Calculated properties

| compound | system | method | remark | initial-state contribution to the Ga 1s binding energy shift from the average over Ga atoms in the defect-free film [eV] | initial-state contribution to the Ga 1s binding energy shift, referenced to the same atom with no defect present [eV] |
|---|---|---|---|---|---|
| a-InGaZnO4 | Ga atom (neighbours O at 1.80, 1.86, 1.86 and 1.92 Å; nearest metal Ga at 2.72 Å; 2.75 Å from the defect) at an O vacancy (charge +2; the missing O was bonded to 2 Ga and 1 Zn; nearest metals Ga at 1.6 Å, Zn at 1.9 Å, Zn at 2.5 Å, Ga at 2.8 Å and Zn at 3.1 Å) | r2SCAN | not checked against measurements; a learned potential made the glass; includes a lasting rearrangement of the glass; without the cell's charged background, about 0.2 eV higher per unit of positive charge; with the core hole its sign may differ | 0.18 | 0.73 |